Simulation summary

[r2SCAN+rVV10] Y₂Si₂O₇ glass, one N2 molecule, at one cell's bottleneck, in a ring of 2 Y, 3 Si and 5 O atoms, centred 1.74 Å from the nearest atom of the undisturbed glass, closest contact N to O 2.35 Å (remark: a learned potential made the glass; bonds of the glass change; a lower path may be missing): length of the hop over the barrier = 5.1 Å, largest net move of an atom of the glass in the hop over the barrier = 0.8 Å, barrier of that single hop from its shallower side (at coarser settings) = 1.82 eV, barrier of that single hop from its deeper side (at coarser settings) = 2.68 eV
[r2SCAN+rVV10] Ta₂O₅ glass, one triplet O2 molecule, at one cell's bottleneck, in a ring of 6 Ta and 6 O atoms, centred 1.22 Å from the nearest atom of the undisturbed glass, closest contact O to O 2.34 Å (remark: a learned potential made the glass; bonds of the glass change; the search can miss sites where the gas takes an electron or reacts): length of the hop over the barrier = 1.4 Å, largest net move of an atom of the glass in the hop over the barrier = 1.0 Å, barrier of that single hop from its shallower side (at coarser settings) = 0.12 eV, barrier of that single hop from its deeper side (at coarser settings) = 0.43 eV
[r2SCAN+rVV10] Si-rich hydrogenated amorphous silicon nitride (a-SiN:H, 13 at.% H, Si₅₂N₅₆H₁₆ supercell), one H2 molecule, at one cell's bottleneck, in a ring of 6 Si and 4 N atoms, centred 1.81 Å from the nearest atom of the undisturbed glass, closest contact H to N 1.81 Å (remark: the glass is a bond-switching model): length of the hop over the barrier = 6.3 Å, largest net move of an atom of the glass in the hop over the barrier = 0.2 Å, barrier of that single hop from its shallower side (at coarser settings) = 0.64 eV, barrier of that single hop from its deeper side (at coarser settings) = 0.84 eV
[r2SCAN+rVV10] Sc₂O₃ glass, one Kr atom, at one cell's bottleneck, in a ring of 5 Sc and 5 O atoms, centred 0.7 Å from the nearest atom of the undisturbed glass, closest contact Kr to Sc 2.52 Å (remark: a learned potential made the glass; bonds of the glass change; counted from a lower form of the glass; one of the path's saddles is unconfirmed, so the barrier may be too low; a lower path may be missing): length of the hop over the barrier = 3.0 Å, largest net move of an atom of the glass in the hop over the barrier = 2.2 Å, barrier of that single hop from its shallower side (at coarser settings) = 0.03 eV, barrier of that single hop from its deeper side (at coarser settings) = 3.41 eV
[r2SCAN+rVV10] Ga₂O₃ glass, one N2 molecule, diffusion bottleneck in a single cell, its center 1.81 Å from the closest atom of the guest-free glass, closest contact d(N–O) = 2.26 Å (remark: a learned potential made the glass; bonds of the glass change; for the intact gas, which may also react with the glass; the barrier is only a lower bound for its path): length of the hop over the barrier = 0.8 Å, largest net move of an atom of the glass in the hop over the barrier = 0.7 Å, barrier of that single hop from its shallower side (at coarser settings) = 0.46 eV, barrier of that single hop from its deeper side (at coarser settings) = 1.06 eV
[r2SCAN+rVV10] hydrogenated amorphous Si network (H₁₂Si₁₀₈) in which 10% of the atoms are H, one Kr atom, at one cell's bottleneck, in a ring of 11 Si atoms, centred 1.74 Å from the nearest atom of the undisturbed glass, closest contact Kr to H 2.46 Å (remark: a learned potential made the glass; bonds of the glass change): length of the hop over the barrier = 7.7 Å, largest net move of an atom of the glass in the hop over the barrier = 1.9 Å, barrier of that single hop from its shallower side (at coarser settings) = 1.28 eV, barrier of that single hop from its deeper side (at coarser settings) = 5.14 eV
[r2SCAN+rVV10] amorphous MgAl2O4, one N2 molecule, at one cell's bottleneck, in a ring of 4 Al, 1 Mg and 5 O atoms, centred 1.09 Å from the nearest atom of the undisturbed glass, closest contact N to Mg 2.26 Å (remark: a learned potential made the glass; bonds of the glass change; a lower path may be missing): length of the hop over the barrier = 4.3 Å, largest net move of an atom of the glass in the hop over the barrier = 1.3 Å, barrier of that single hop from its shallower side (at coarser settings) = 1.51 eV, barrier of that single hop from its deeper side (at coarser settings) = 2.04 eV
[r2SCAN+rVV10] bond-switch-generated a-SiO₂ of normal density, one NO molecule, at one cell's bottleneck, in a ring of 7 Si and 7 O atoms, centred 2.37 Å from the nearest atom of the undisturbed glass, closest contact N to O 2.50 Å (remark: the glass is a bond-switching model; the search can miss sites where the gas takes an electron or reacts; one of the path's saddles is unconfirmed, so the barrier may be too low): length of the hop over the barrier = 6.4 Å, largest net move of an atom of the glass in the hop over the barrier = 0.1 Å, barrier of that single hop from its shallower side (at coarser settings) = 0.47 eV, barrier of that single hop from its deeper side (at coarser settings) = 0.53 eV
[r2SCAN+rVV10] Ta₃N₅ glass, one He atom, at one cell's bottleneck, in a ring of 5 Ta and 5 N atoms, centred 1.65 Å from the nearest atom of the undisturbed glass, closest contact He to Ta 2.02 Å (remark: a learned potential made the glass; bonds of the glass change): length of the hop over the barrier = 4.0 Å, largest net move of an atom of the glass in the hop over the barrier = 0.1 Å, barrier of that single hop from its shallower side (at coarser settings) = 0.72 eV, barrier of that single hop from its deeper side (at coarser settings) = 0.74 eV
[r2SCAN+rVV10] ZrSiO₄ glass, one H2O molecule, at one cell's bottleneck, in a ring of 4 Zr, 3 Si and 7 O atoms, centred 1.6 Å from the nearest atom of the undisturbed glass, closest contact H to O 1.71 Å (remark: a learned potential made the glass; for the intact gas, which may also react with the glass): length of the hop over the barrier = 2.2 Å, largest net move of an atom of the glass in the hop over the barrier = 1.7 Å, barrier of that single hop from its shallower side (at coarser settings) = 0.67 eV, barrier of that single hop from its deeper side (at coarser settings) = 1.45 eV
[r2SCAN+rVV10] CaMgSi₂O₆ glass, one H2O molecule, at one cell's bottleneck, in a ring of 3 Ca, 1 Mg, 2 Si and 6 O atoms, centred 1.14 Å from the nearest atom of the undisturbed glass, closest contact H to O 1.37 Å (remark: a learned potential made the glass; bonds of the glass change; for the intact gas, which may also react with the glass; a lower path may be missing): length of the hop over the barrier = 3.2 Å, largest net move of an atom of the glass in the hop over the barrier = 1.5 Å, barrier of that single hop from its shallower side (at coarser settings) = 1.04 eV, barrier of that single hop from its deeper side (at coarser settings) = 1.86 eV